1. Ni4HfS4 (No. 121), +0.5% biaxial strain parallel to (110): hybrid DFT (HSE06) computed energy band gap 0.00 eV
2. AlB2 (No. 191): LDA (VWN) computed energy band gap 0.00 eV
3. CCl3F3Ge (C2/m), +1% uniaxial strain along [100]: r2SCAN+rVV10+SOC computed energy band gap 5.20 eV
4. Ca2SnBiO6 (R3): hybrid DFT (HSE06) computed energy band gap 0.00 eV
5. ScSb2 (No. 129): HSEsol computed energy band gap 0.00 eV
6. Ag7PrO12 (No. 204): OFR2 (remark: 4f levels left out) computed energy band gap 0.00 eV
7. S (No. 14), 4 GPa: rev-vdW-DF2 computed energy band gap 1.80 eV; vs experiment: S (orthorhombic, Fddd) at ambient pressure: band gap 2.6 eV
8. Ba2GeO4 (No. 40): DD-RSH-CAM computed energy band gap 6.81 eV